We ran r²SCAN+rVV10 on the niobium titanium tantalum silicide NbTi2TaSi4 in Pmmm, No. 47 (pressure: 16 GPa) and found that its average DOS within approximately ±0.2 eV of the Fermi level is 0.461 states/eV per atom.
When the W-Mo-Ru compound WMoRu6 in P-6m2, No. 187 ((11-20) plane strained biaxially by -4.5%) is calculated with DFT (PBE), the average DOS within approximately ±0.2 eV of the Fermi level is 0.982 states/eV per atom, the strain-induced change in total energy is 110.0 meV atom⁻¹ and the mean in-plane stress σ∥ (positive = tensile) is -27.04 GPa.
When Hf2V2GeSi in P4mm is calculated with optB88-vdW, the average DOS within approximately ±0.2 eV of the Fermi level is 0.441 states/eV per atom.
We ran rev-vdW-DF2 on Ge2InGaTe5 in P3m1, No. 156 ((0001) plane strained biaxially by -2%) (remark: doubtful: the k-mesh, or the interpolation on it, may be too coarse) and found that its average DOS within approximately ±0.2 eV of the Fermi level is 0.416 states/eV per atom.
When the tantalum molybdenum carbide TaMoC2 in P4/mmm, No. 123 is calculated with DFT (PBEsol), the average DOS within approximately ±0.2 eV of the Fermi level is 0.448 states/eV per atom, the average electron speed at the Fermi level is 7.041 10⁵ m/s, the Voigt–Reuss–Hill shear modulus is 214.7 GPa, the Young's modulus (Voigt–Reuss–Hill average) is 535.0 GPa, the elastic stiffness coefficient c11 is 630.4 GPa and the elastic stiffness coefficient c12 is 307.3 GPa.
We ran DFT (PBE) on the Nb-W compound NbW in Pm-3m, No. 221 and found that its average DOS within approximately ±0.2 eV of the Fermi level is 0.616 states/eV per atom and its ΔE (vs. Cmme phase) is -0.780 meV atom⁻¹.
When Nb3Mo3PtAl in R3 (+2% uniaxial strain along [0001], other dimensions held) is calculated with DFT (r2SCAN), the average DOS within approximately ±0.2 eV of the Fermi level is 1.248 states/eV per atom.
We ran DFT (LDA) on IrNiGeSi in Pm, No. 6 and found that its average DOS within approximately ±0.2 eV of the Fermi level is 0.347 states/eV per atom.
We ran RPBE on Zr6BiSb in P-6m2 (on the lattice of Ti6BiSb) and found that its average DOS within approximately ±0.2 eV of the Fermi level is 0.889 states/eV per atom.
When rock-salt YAs in Fm-3m, No. 225 (pressure: 1.5 GPa) is calculated with DFT (PBEsol), the average DOS within approximately ±0.2 eV of the Fermi level is 0.118 states/eV per atom.
We ran DFT (PBE) on the barium copper gallium hydride BaCuGaH6 in F-43m, No. 216 (fixed BaCuAlH6 cell) and found that its average DOS within approximately ±0.2 eV of the Fermi level is 0.125 states/eV per atom.
We ran DFT (LDA) on RuCoGa2 in Fm-3m (remark: doubtful) and found that its average DOS within approximately ±0.2 eV of the Fermi level is 0.416 states/eV per atom.
When IrO2 in P42/mnm (+2% biaxial strain in the (110) plane) is calculated with optB88-vdW, the average DOS within approximately ±0.2 eV of the Fermi level is 0.521 states/eV per atom.
When the manganese nickel gold antimonide Mn2NiAuSb2 in R3m, No. 160 is calculated with DFT (LDA), the average DOS within approximately ±0.2 eV of the Fermi level is 0.341 states/eV per atom, the spin polarization near EF is 7.03 % and the maximum spin magnetic moment on a single atom is 3.801 μ_B.
We ran LDA (VWN) on the titanium platinum nickel silicide TiPtNi2Si4 in Pm, No. 6 and found that its average DOS within approximately ±0.2 eV of the Fermi level is 0.482 states/eV per atom.
When the titanium vanadium molybdenum nitride TiVMoN3 in P3m1, No. 156 is calculated with PBE+SOC, the average DOS within approximately ±0.2 eV of the Fermi level is 0.538 states/eV per atom.
We ran DFT (PBEsol) on the niobium gold copper silicide Nb2AuCuSi4 in P-4m2, No. 115 and found that its average DOS within approximately ±0.2 eV of the Fermi level is 0.181 states/eV per atom.
When a two-dimensional (2D) nanosheet of vanadium telluride VTe2 is calculated with DFT (PBEsol) (remark: doubtful), the average DOS within approximately ±0.2 eV of the Fermi level is 0.609 states/eV per atom and the spin polarization near EF is 16.35 %.
When the tin cadmium selenide SnCdSe2 in P4mm, No. 99 is calculated with r²SCAN+rVV10, the average DOS within approximately ±0.2 eV of the Fermi level is 0.147 states/eV per atom.
When C54 TiSi2 is calculated with DFT (PBEsol), the average DOS within approximately ±0.2 eV of the Fermi level is 0.366 states/eV per atom.
We ran DFT (r2SCAN) on Hf3VN4 in Pm-3m (remark: doubtful) and found that its average DOS within approximately ±0.2 eV of the Fermi level is 0.602 states/eV per atom, its Voigt–Reuss–Hill shear modulus is 167.6 GPa, its Young's modulus (Voigt–Reuss–Hill average) is 422.6 GPa, its elastic stiffness coefficient c11 is 597.2 GPa, its elastic stiffness coefficient c12 is 143.1 GPa and its elastic stiffness coefficient c44 is 136.5 GPa.
We ran DFT (LDA) on the zirconium chloride ZrCl3 in P63/mcm, No. 193 (uniaxial [1-100] strain of +1.5%) (remark: doubtful) and found that its average DOS within approximately ±0.2 eV of the Fermi level is 0.412 states/eV per atom.
When the gold manganese nickel oxide AuMn2NiO4 in Pmmm, No. 47 is calculated with LDA (VWN), the average DOS within approximately ±0.2 eV of the Fermi level is 0.499 states/eV per atom, the spin polarization near EF is 17.08 % and the maximum spin magnetic moment on a single atom is 3.994 μ_B.
We ran RPBE on a two-dimensional (2D) nanosheet of Bi2Ga4Se6Te3 and found that its average DOS within approximately ±0.2 eV of the Fermi level is 0.206 states/eV per atom.
When PtPd3SiGe3 in Pm is calculated with DFT (r2SCAN), the average DOS within approximately ±0.2 eV of the Fermi level is 0.247 states/eV per atom.
When Ti2NbN3 in I4/mmm (+2.25% biaxial strain in the (001) plane, other dimensions held) is calculated with DFT (PBEsol), the average DOS within approximately ±0.2 eV of the Fermi level is 0.453 states/eV per atom, the strain-induced change in total energy is 22.43 meV atom⁻¹ and the mean in-plane stress σ∥ (positive = tensile) is 15.54 GPa.
We ran DFT (PBE) on the tantalum niobium molybdenum phosphide TaNbMo2P4 in Imm2, No. 44 ((100) plane strained biaxially by +1.6%, remaining dimensions unchanged) and found that its average DOS within approximately ±0.2 eV of the Fermi level is 0.516 states/eV per atom, its strain-induced change in total energy is 11.79 meV atom⁻¹ and its mean in-plane stress σ∥ (positive = tensile) is 7.725 GPa.
We ran DFT (r2SCAN) on rock-salt ZnTe and found that its average DOS within approximately ±0.2 eV of the Fermi level is 0.430 states/eV per atom and its average electron speed at the Fermi level is 6.251 10⁵ m/s.
When the Nb-Ni-Al compound NbNiAl2 in I-4m2, No. 119 (uniaxially strained by +2% along [100], zero transverse strain) is calculated with DFT (PBE), the average DOS within approximately ±0.2 eV of the Fermi level is 0.875 states/eV per atom, the average electron speed at the Fermi level is 2.863 10⁵ m/s, the strain-induced change in total energy is 2.955 meV atom⁻¹ and the uniaxial stress (tension positive) is 3.471 GPa.
We ran DFT (LDA) on Hf2MoN3 in Immm and found that its average DOS within approximately ±0.2 eV of the Fermi level is 0.365 states/eV per atom.
We ran DFT (LDA) on W2SiC in P4/mmm, No. 123 (fixed Ta2SiC cell) and found that its average DOS within approximately ±0.2 eV of the Fermi level is 0.672 states/eV per atom and its average electron speed at the Fermi level is 4.673 10⁵ m/s.
We ran DFT (LDA) on the Au-Ag-Sn compound Au3Ag3Sn2 in Amm2, No. 38 (remark: doubtful) and found that its average DOS within approximately ±0.2 eV of the Fermi level is 0.241 states/eV per atom.